Simulation summary

cyclo[CCH(O)CH2CH2CCHCH2CH2]* + * → cyclo[CCCH2CH2CCH(O)CH2CH2]* + H* over Ir(100) by RPBE//rev-vdW-DF2 => barrier height from the adsorbed reactant to the transition state 0.27 eV
Nb-for-Al substitution in the amorphous Al2O3 layer of an Ru(0001)-electrode stack, 2.1 Å from the electrode's outer plane at interface 1, at a site bonded to 3 O + 2 Ru, 10.5×10¹³ per cm² by PBEsol (remark: one site in one model; only its sign was checked against measurements) => electron barrier shift (positive for an increase in effective work function) -0.01 eV
reaction SiH2I2(g) + SiHCl3(g) → SiHI2SiCl3(g) + H2(g) by CCSD(T)//ωB97X-D3(BJ) (remark: not checked against measurements) => enthalpy change of the reaction at 298 K 5.5 kJ/mol
reaction of Si(OH)3(OSiF(OH)2) with H3PO4 in water to give Si(OH)3(OP(O)(OH)2) and SiF(OH)3, undissociated molecules at 1 mol/L in pure water, no explicit solvent by r2SCAN-D4/SMD//B3LYP-D4 (remark: checked against only a few measurements) => ΔG at 25 °C 9.9 kJ/mol
OH⁻-induced splitting of MoO2(OH)-OMoO2OH (MoO3 model cluster) at its Mo–O bond under aqueous conditions, 6 further explicit waters, etchant at 1 mol/L, hydrolysis by ωB97M-V/C-PCM//B3LYP-D4 (remark: this method missed its lab check; the change with temperature is unreliable; the metal has fewer neighbors than in many solids, so may react far more easily than its film; the metal may hold too few waters; ωB97M-V's barriers on metals are below measured ones; forms with a further bridge, which can be much lower, were left out) => log10 of the Eyring rate constant per bond (s⁻¹) at 80 °C and 1 M etchant 5.0
amorphous In-Ga mixed oxide with a molar In-to-Ga ratio of 2:1, O atom (bonded to 2 In and 1 Ga at 1.81 to 2.25 Å), defect-free, quenched sample 6 by r2SCAN with semicore states (remark: such values missed their lab check; a learned potential made the glass) => nuclear quadrupole coupling constant C_Q of ¹⁷O -5.72 MHz
Ge(111), with one H on each top Ge atom, etch step (*Ge)3GeH + F(g) → (*Ge)3Ge• + HF(g) (F• taking H), 1.25 nm² cell by rev-vdW-DF2//r2SCAN+rVV10 (remark: not checked against measurements; a state is metallic, and so sensitive to the k-mesh) => energy of the adsorbed products relative to the separated reactants -3.44 eV, energy required to desorb the volatile reaction product 0.32 eV
intermediate in the aqueous cleavage of the Si-C bond of SiF3-CH2Si(OH)3 (a cluster model of SiC or SiCO) by OH⁻, 3 further explicit waters, etchant at 1 mol/L, associative path; at this point: adduct by ωB97M-V/SMD//B3LYP-D4 => Si-C Wiberg bond order (bond to the leaving group) 0.68, IAO net charge q(Si) of the central atom 1.85 e, leaving-carbon IAO charge -1.18 e
alpha-quartz germanium oxide [P3_121, #152], In-for-Ge substitution by DD-RSH-CAM (remark: this method missed its lab check on levels) => configuration-coordinate crossing-point barrier for electron capture by the 0 charge state 1.26 eV
reaction CoCl2(g) + SiH2Cl2(g) → Co(SiHCl2)Cl(g) + HCl(g) by r2SCAN-D4//ωB97X-D3(BJ) (remark: not checked against measurements) => quartet-path enthalpy barrier at 298 K measured from the separated reactants 134.5 kJ/mol
bare TiN(111), ending in Ti, surface Ti atom (bonded to 3 N, and to 3 O of the adsorbate; 0.1 Å above the adsorbate-free surface's top heavy atom) beside reacted RuO4 (split into Ru (on Ti) and 4 × O (on Ti)), coverage 1.08 per nm² by r2SCAN+rVV10 (remark: other products may be lower) => Ti-N bond length (min) 2.14 Å, maximum bond distance r_max(Ti–N) 2.15 Å, min. Ti-O bond length (O in adsorbate) 1.96 Å, maximum bond length r_max(Ti–O_ads) 1.99 Å
SiH2I adsorbed on Si-terminated Mo3Si(110) precovered with 8.9 Si per nm², 1.35 nm² cell by optB88-vdW//rev-vdW-DF2 (remark: the same calculation in rev-vdW-DF2 missed its lab check on clean surfaces) => ΔE_form with SiH4, HI and H2 gases as the energy reference -1.64 eV
a-SiO2 (1.4 free OH nm⁻²), etch step (*O)3SiF + HF(g) + H2O(g) → (*O)2SiF2 + *OH + H2O(g) (HF breaking the Si-O back bond, with H2O as the proton's relay), at the Si that starts bonded to F at 1.58, O at 1.63, O at 1.63 and O at 1.65 Å, whose 1.65 Å bond breaks, 1.45 nm² cell by r2SCAN+rVV10 (remark: one patch of a glass that a learned potential made; one site of one small amorphous model; other bonds change too; the saddle covers only part of the step; the surface is metastable, as it has a lower form) => Si-F distance at the transition state (a bond that the reaction forms) 1.69 Å, O-H bond length at the saddle point, shorter of two new bonds 0.98 Å, O-H bond length at the saddle point, longer of two new bonds 1.22 Å, scissile F–H bond length in the transition structure 1.84 Å, scissile O–H bond length in the transition structure 1.23 Å, scissile Si–O bond length in the transition structure 1.90 Å
clean monoclinic HfO2(001) surface, Cl atom (bonded to Hf, and to Hf of the surface; one of 2 alike) of intact adsorbed HfCl4, coverage 0.95 per nm² by HSE06 ΔSCF on r2SCAN+rVV10 geometries (remark: its lab check passed, but had no case like this; the surface is metastable, as it has a lower form; partly dissociated, with a bond stretched by over 18%; a bond of the surface opens) => binding energy Eb of the chlorine 2p3/2 level with respect to the vacuum level of the surface without adsorbates (calibrated to one measured line) 204.21 eV
zinc-blende gallium(III) arsenide, As monovacancy neighboring a N-for-As substitution, net spin 0 μB at charge +3 and 1 μB at charge +2 by DD-r2SCAN + one-dimensional multiphonon theory with HSE06 coupling (remark: one charge is never the lowest (negative U); depends on where the coupling is taken; such values missed their lab check badly, and real capture can be far faster) => direct MPE hole capture cross section at 300 K (initial charge +2) 3.4e-18 cm²
vacancy-compensated Be-doped Pca2₁ HfO2, Be on 3.12% of cation sites and vacancies on 1.56% of O sites, clamped to the polar phase's (111) plane at -2% biaxial strain, in its own lowest orientation, one quasi-random Hf31BeO63 cell by HSE06 on r2SCAN+rVV10 geometries (remark: not checked against measurements) => highest occupied state relative to that of the polar Pca2_1 film (anion alignment) 0.00 eV, conduction-band offset relative to the polar Pca21 film (anion-aligned) 0.00 eV
amorphous 3:2:1 indium-gallium-zinc oxide, O atom (bonded to 2 Ga and 1 Zn; 2.54 Å from the defect) at interstitial H (charge -1; as H on metal; nearest metals Ga at 1.7 Å, Ga at 1.9 Å, Ga at 2.8 Å, Ga at 2.9 Å and In at 3.3 Å) by LAK on r2SCAN geometries (remark: such values missed their lab check; a learned potential made the glass; usually not the lowest form at this charge) => nuclear quadrupole coupling constant C_Q of ¹⁷O 5.85 MHz
layer of (100)-oriented o-Hf0.5Zr0.5O2 with an amorphous SiO2 underlayer, O atom (bonded to 1 H at 0.98 Å, 1 Si at 1.82 Å and 1 Hf at 2.20 Å; bonded to the added H; 0.6 Å into the amorphous SiO2 from the interface) at an O vacancy with added H (charge +3; 1.4 Å into the amorphous SiO2 from the interface) in a stack by HSE06 ΔSCF (remark: atoms' shifts narrowly missed their lab check; one small model of the interface; the alloy is an ordered stand-in; includes a wider rearrangement of the stack; atoms move off their sites; the passivant doesn't stay bonded at the defect; includes this model's interface dipole) => O 1s core-level binding energy shift, referenced to the mean line inside orthorhombic Hf0.5Zr0.5O2 without the defect 2.61 eV
4H-silicon carbide [P6_3mc, #186], C monovacancy neighboring a N-for-C substitution, on the hexagonal site of C and the quasi-cubic site of C, net spin 0 μB at charge +1 and 1 μB at charge 0, in a metastable form at charge 0 by HISS (remark: this method missed its lab check) => ε(+/0) − Ev 2.59 eV, Ec − ε(+/0) 1.09 eV
tetragonal barium titanium oxide [P4mm, #99], La-for-Ti substitution by HSE06 (remark: the perfect host is probably unstable at 0 K) => nearest-neighbour distance dNN of La (neighbour: O), charge +1 2.25 Å, distance of the La atom from the lattice site, charge +1 0.22 Å
clean InP (110), reaction GaCl3(g) → GaCl2* + Cl* (dissociative adsorption; GaCl2 goes to the P atom and Cl to the In atom) at two bonded surface atoms (bare In and bare P), 1.47 nm² cell by RPBE//r2SCAN+rVV10 (remark: not checked against measurements) => E_ads of the unreacted molecule (negative = bound) -1.28 eV, ΔE_rxn from the separated reactants to the product -0.64 eV
BN [F-43m], O on N's site next to a vacancy of B, charge +1, spin 3/2, about C3v symmetry, nucleus: B with 4 N at 1.53 to 1.57 Å, 1.53 Å from the atom with the most spin, mean of 3 alike by HSE06 (remark: a state with opposed spins is lower; not HSE06's ground state; in a test radical the isotropic part was over 25% off the all-electron value) => boron-11 hyperfine tensor eigenvalue closest to zero -5.34 MHz, intermediate-magnitude principal value of the ¹¹B hyperfine tensor -8.20 MHz, ¹¹B principal hyperfine component Azz (largest in magnitude) -9.14 MHz, core-polarization contribution to the ¹¹B isotropic hyperfine coupling constant 0.60 MHz
rutile titania, H in an interstitial position neighboring an Al-for-Ti substitution, charge -1, spin 1/2, about C1 symmetry, nucleus: Ti with 6 O at 1.97 to 2.04 Å, with the most spin by PBEsol on HSE06 geometries (remark: hardly checked against measurements for such a metal; much of the isotropic part may be the PAW potential's error; the orbital term is left out, and may be large) => ⁴⁷Ti Fermi contact term a_iso 11.2 MHz
AlN(0001), with three F for every four top Al atoms, surface Al atom (bonded to 3 N and F; 1.8 Å below the adsorbate-free surface's top heavy atom) beside intact adsorbed TiCl4, coverage 1.00 per nm² by r2SCAN ΔSCF on r2SCAN+rVV10 geometries (remark: its lab check passed, but had no case like this; the slab has an unscreened polarization field; the slab's own field lowers the top's lines by roughly 0.55 eV against the substrate's; a bond of the surface opens) => Al 2p3/2 binding energy shift relative to the substrate peak 0.87 eV, Al 2p3/2 CLS in the initial-state approximation, relative to the substrate peak 0.60 eV